[DFT (PBEsol)] cubic SrZrO3 (Pm-3m), at 6 GPa (remark: without LO-TO splitting): top zone-centre optical mode = 619 cm-1
[DFT-LDA] GaSe, sheet, +4% biaxial strain in its plane (remark: without LO-TO splitting): top zone-centre optical mode = 297 cm-1
[DFT-LDA] tetragonal Pb2SrCaTi4O12 (I4/mmm) (remark: without LO-TO splitting): top zone-centre optical mode = 854 cm-1
[DFT-LDA] trigonal ordered ZnS0.5Se0.5 (P3m1) (remark: without LO-TO splitting): top zone-centre optical mode = 361 cm-1